Simulation summary

Crystal & Symmetry & Case & Functional & Result \\
\hline
Ir₂Sn₃ & C2/c, monoclinic & - & HSEsol & calculated bandgap energy 0.00 eV \\
Co₂Pt & I4/mmm, tetragonal & (110) slab, 9.3-Å-thick slab & r2SCAN meta-GGA & magnetic moment 1.43 μB/atom \\
TiNbMo₆ & Amm2, orthorhombic & neutral titanium-on-molybdenum antisite defect (Ti_Mo) (site 1 of 4), 32-atom supercell & DFT (PBEsol) & N(E) within ~0.4 eV of E_F 0.702 states/eV per atom \\
GdAu₂Si₂ & I4/mmm, tetragonal & (100) slab, 6.3-Å-thick slab & HSE06 hybrid DFT & WF 4.43 eV \\